{"formula": "AlB2-type YB2", "sg": "P6/mmm", "case": "r2SCAN structure", "xc": "r²SCAN", "average Fermi velocity [×10⁵ m/s]": 6.76}
{"formula": "reaction Al(N(CH3)2)(CH3)2* → Al(CH3)2* + N(CH3)2* on Mo(110)", "xc": "r2SCAN+rVV10//rev-vdW-DF2", "remark": "this method puts whole depositions too far uphill", "reaction energy with each species adsorbed separately [eV]": 0.01}
{"formula": "the gas-phase dissociative electron attachment e⁻ + TaCl4(dmp) → TaCl4⁻ + dmp", "case": "dmp: 3-dimethylaminopropyl", "xc": "r2SCAN-D4//ωB97X-D3(BJ)", "remark": "not checked against measurements; a ground state's spin is unsure", "thermochemical threshold at 0 K [eV]": 1.32}
{"formula": "W", "sg": "Im-3m", "case": "free-standing 0.22 nm thick (110) film, 1 atomic layer", "xc": "RPBE on rescaled r2SCAN geometries", "density of states at the Fermi level [states/(eV atom)]": 1.85}
{"formula": "amorphous Al2O3 with 7.2×10¹⁴ OH/cm²", "case": "reaction C4H12NOSi* + H2O → C4H13NOSi + OH* at a full inhibitor layer of bis(dimethylamino)dimethylsilane (bound by SiMe2(NMe2)2 + H* → SiC4H12N* + C2H7N; 1.8 per nm²), 1.11 nm² cell", "xc": "r2SCAN+rVV10", "remark": "one patch of a glass that a learned potential made; the slab has a lower form", "interatomic distance across the newly formed O–Al bond in the relaxed product [Å]": 1.79}
{"formula": "4H-SiC (P63mc) with Ga on 2.08% of the C sites (1.0×10²¹ cm⁻³)", "case": "periodic array of neutral dopants, site beside 4 Si (hexagonal), at the undoped r2SCAN lattice, site symmetry 3m, no spin-orbit coupling", "xc": "r²SCAN", "remark": "not checked against measurements; another form is close in energy, and other methods may prefer it; the valence band edge is ill-defined", "calculated mean energy of the minority-spin Ga p level in the gap (above the valence band edge) [eV]": 0.94, "calculated bottom of the minority-spin Ga p level in the gap (above the valence band edge) [eV]": 0.68, "calculated top of the minority-spin Ga p level in the gap (above the valence band edge) [eV]": 1.14, "filling of the minority-spin Ga p level in the gap [%]": 67, "share on Ga of the minority-spin Ga p level in the gap [%]": 30}
{"formula": "WSi2", "case": "step along [1-10] on the (110) surface, C11b structure, unreconstructed, one layer high, from the vicinal (3 3 -2) surface with terraces 11.7 Å wide, third lowest-energy edge termination in PBEsol at midway chemical potentials, whose least coordinated atom is W with 5 neighbours, with 1 fewer Si atom per period than the crystal and its terraces would have", "xc": "LDA on rescaled PBEsol geometries", "remark": "such dipoles came out smaller than the few measured ones", "step dipole per period along the edge (positive values lower the work function) [D]": 0.352}
{"formula": "single hydrogen atom at an oxygen vacancy site in amorphous In-Ga-Zn oxide, cation ratio In:Ga:Zn = 1:3:2", "xc": "HISS", "remark": "a learned potential made the glass; not checked against measurements; leaves out levels buried in the valence band; some of its traps are shallow in r2SCAN, and may ionise in a larger cell", "site-to-site spread (SD) of the occupied defect Kohn-Sham eigenvalue, charge state -1 [eV]": 0.55}
{"formula": "reaction Al(CH2CHCH2)(N(CH3)2)* → Al(N(CH3)2)* + CH2CHCH2* on Al/Ni-terminated NiAl(110)", "xc": "r2SCAN+rVV10//rev-vdW-DF2", "remark": "the same calculation in rev-vdW-DF2 missed its lab check", "intrinsic activation energy of the surface step, from the adsorbed reactant [eV]": 0.82}
{"formula": "zinc-blende AlP", "sg": "F-43m", "case": "Cl on P's site, charge +2", "xc": "HSE", "isotropic on-site force constant of Cl [eV/Å²]": 2.4}
{"formula": "O(2×2)/Ru(0001) surface with hcp-site O at 1/4 ML coverage", "case": "O atom (in C5CrO5; bonded to C; one of 3 alike) of reacted Cr(CO)6 (split into C5CrO5 (on Ru) and CO (on Ru)), coverage 0.99 per nm²", "xc": "r2SCAN ΔSCF on r2SCAN+rVV10 geometries", "remark": "not checked against measurements; other products may be lower", "O 1s binding energy plus the adsorbate-free surface's work function minus the 1s binding energy of O bonded to C in gaseous Cr(CO)6 [eV]": -2.36, "O 1s initial-state shift vs. C-bound O in Cr(CO)6(g), adsorbate-free surface work function added [eV]": -0.11, "final-state term of ΔBE(O 1s) vs. O bonded to C in gas-phase Cr(CO)6, after adding the work function Φ of the adsorbate-free surface [eV]": -2.25}
{"formula": "first intermediate in the aqueous cleavage of the Zr-O bond of ZrF3-OZr(OH)3 (a cluster model of ZrO2) by H2O2 (keeping its O-O bond)", "case": "3 further explicit waters, etchant at 1 mol/L, a path on which the metal first binds the new group; at this point: with the bond whole and a new group other than water on the metal", "xc": "ωB97M-V/SMD//B3LYP-D4", "Wiberg bond order (WBO) of the zirconium–oxygen bond to the leaving group": 0.54, "intrinsic atomic orbital partial charge on the central zirconium atom [e]": 1.90, "IAO atomic charge on the departing O atom [e]": -0.83}
{"formula": "I⁺ fragment ion production via e⁻ + MoOI2 → MoOI + I⁺ + 2e⁻ in the gas phase", "xc": "CCSD(T)//ωB97X-D3(BJ)", "remark": "not checked against measurements; some of this molecule's thresholds have a large triples correction; includes a large, rough spin-orbit shift", "thermochemical threshold at 0 K [eV]": 13.34}
{"formula": "surface step CH3OH(ads) → CH3O(ads) + H(ads) on CsCl-structured RuSi(110) with mixed Ru/Si termination", "xc": "harmonic transition-state theory on rev-vdW-DF2", "remark": "this method missed its lab check on barriers", "log₁₀ of the forward rate constant kf (s⁻¹) at 200 °C": 7.1, "log₁₀ of the forward rate constant kf (s⁻¹) at 300 °C": 8.1, "log₁₀ of the forward rate constant kf (s⁻¹) at 400 °C": 8.7, "log10 kb (s⁻¹ per site, unit coverages) at 300 °C": 5.0, "common logarithm of the reaction probability per molecule striking the surface from the gas at 300 °C": -3.4}
{"formula": "bare monoclinic WO3(001) substrate", "case": "ordered monolayer of the thiol C11H24S (R-SH → RS* + H*, R = undecyl, H* on a surface anion), 1.84 molecules per nm², 1 per cell", "xc": "rev-vdW-DF2", "remark": "protons moved, so the layer isn't quite the equation's product", "n(gauche) for the tail bonds [per cell]": 0, "average number of molecule–surface bonds [per molecule]": 1, "S–W adsorption bond length (S of the molecule, W of the surface) [Å]": 2.83}
{"formula": "otherwise H-covered Si(001)-2×1", "case": "reaction BH3(g) → BH2* + H* (dissociative adsorption; BH2 goes to the Ge atom and H to the Si atom) at the two atoms of one dimer (bare Si and bare Ge), 2.36 nm² cell", "xc": "r2SCAN+rVV10", "ΔZPE‡ (transition state minus adsorbed state) [eV]": -0.05, "zero-point correction to ETS, with the separated reactants as the zero of energy [eV]": 0.06, "ΔZPE_ads before reaction [eV]": 0.11}
{"formula": "Rh2Si", "sg": "Pnma, #62", "xc": "r2SCAN+rVV10//rev-vdW-DF2", "remark": "not checked against measurements", "ΔGf(200 °C), harmonic approximation [eV/atom]": -0.760, "ΔGf(300 °C), harmonic approximation [eV/atom]": -0.762, "ΔGf(400 °C), harmonic approximation [eV/atom]": -0.764}
{"formula": "amorphous SiO2 (densified)", "case": "one N2 molecule, at one cell's bottleneck, in a ring of 7 Si and 7 O atoms, centred 1.85 Å from the nearest atom of the undisturbed glass, closest contact N to O 2.38 Å", "xc": "r2SCAN on r2SCAN+rVV10 geometries", "remark": "not checked against measurements; the glass is a bond-switching model", "permeation barrier (highest point on the lowest-barrier path through the glass, relative to the free gas) [eV]": 2.81, "diffusion activation energy ED (maximum along the most favourable pathway through the glass, measured from the most stable site) [eV]": 2.24}
{"formula": "Mo-terminated A15 Mo3Al(001) / 7 atomic planes of Ta-terminated rock-salt TaN(111) / Mo-terminated A15 Mo3Al(001) junction", "case": "listed from the bottom up, matched at 5:15:5 surface cells, strained by up to 2.1%, each crystal's close-packed rows turned from the last one's by 13° then 13°", "xc": "PBEsol + Landauer transport", "remark": "the same calculation in r2SCAN missed its lab check on sharp joins of pure metals; an idealized interface; a lower structure may exist", "specific resistance (resistance × area) [fΩ m²]": 4.09, "mean reflection coefficient for electrons [%]": 69.8, "specific Landauer conductance (per unit area) [×10¹⁵ S/m²]": 0.1705}
{"formula": "metallic silver", "sg": "Fm-3m, #225", "case": "Hf_Ag at the ISF on the (111) plane, relative to its site in the bulk", "xc": "PBEsol on rescaled r2SCAN geometries (VASP)", "remark": "not checked against measurements", "site energy ΔE in a hexagonal (ABA) stacking environment, 1.2 Å from the central plane of the planar defect [eV]": 0.025, "relative energy of the site with local cubic stacking at a distance of 3.6 Å from the middle of the fault [eV]": 0.002}
{"formula": "gaseous ZrO", "case": "name: zirconium monoxide", "xc": "r2SCAN-D4//ωB97X-D3(BJ)", "remark": "a ground state's spin is unsure", "AIE [eV]": 6.77}
{"formula": "H2SO4-assisted hydrolysis of the Si–O bond in the SiO2 cluster model Si(OH)3-OSiH3 in aqueous solution", "case": "3 further explicit waters, etchant at 1 mol/L, its parts already together, associative path", "xc": "r2SCAN-D4/SMD//B3LYP-D4", "remark": "this method missed its lab check", "ΔG of the reactant complex vs. separated reactants (25 °C) [kJ/mol]": 10.9, "first transition-state free energy with respect to infinitely separated reactants (silicon–oxygen bond formation and hydrogen transfer, 25 °C) [kJ/mol]": 62.0, "ΔG for forming the first intermediate, an adduct, from the separate reactants at 25 °C [kJ/mol]": 59.6, "Gibbs free energy change from the separated reactants to the second intermediate, an adduct, at 25 °C [kJ/mol]": 68.5, "Gibbs energy ΔG of the post-reactive complex relative to the reactants at infinite separation (25 °C) [kJ/mol]": 28.3}
{"formula": "Si(100)-(2×1), with one H on each dimer atom", "case": "etch step (*Si)2(*SiH)SiH + H2O(g) → (*Si)2SiH(OH) + *SiH2 (H2O breaking the Si-Si dimer bond), 1.18 nm² cell", "xc": "r2SCAN+rVV10", "zero-point energy correction to the activation barrier, relative to the adsorbed state [eV]": -0.01, "ZPE(TS) − ZPE(separated reactants) [eV]": 0.04, "zero-point energy correction to the pre-reaction adsorption energy [eV]": 0.05, "difference in zero-point vibrational energy between the product and the separated reactants [eV]": 0.00}
{"formula": "Ti(NH3)I* → Ti(NH2)(HI)* on N/Ti-terminated TiN(100)", "xc": "harmonic transition-state theory on RPBE//rev-vdW-DF2", "remark": "the barrier may be too low, as DFT didn't follow the whole path", "log₁₀ of the forward rate constant kf (s⁻¹) at 200 °C": -7.6, "log₁₀ of the forward rate constant kf (s⁻¹) at 300 °C": -3.9, "log₁₀ of the forward rate constant kf (s⁻¹) at 400 °C": -1.2, "lg(k_rev/s⁻¹) at 300 °C": 6.6}